First-principles data

| Crystal | Symmetry | Case | Theory | Result |
|---|---|---|---|---|
| auricupride (AuCu3) | - | iron atom occupying a copper lattice site (FeCu), site fraction 1/24 | r²SCAN | density of states within about 0.4 eV of the Fermi level 0.317 states/eV per atom; spin polarisation near the Fermi level -10.86 %; net spin moment of the cell 3.041 μB; largest spin moment on one atom 3.134 μB |
| monoclinic Sr-Ca-Y-Pt compound SrCa2YPt | #10 | barium atom occupying a strontium lattice site (BaSr), site fraction 1/6 | HSE06 | density of states within about 0.4 eV of the Fermi level 0.661 states/eV per atom |
| tetragonal Ni10PbSiAs2 | #139 | - | r2SCAN+rVV10 | calculated band gap 0.00 eV |
| LaYS3 | P21/m | (110) surface, 10.6 Å film | HISS | calculated smallest direct gap 2.776 eV |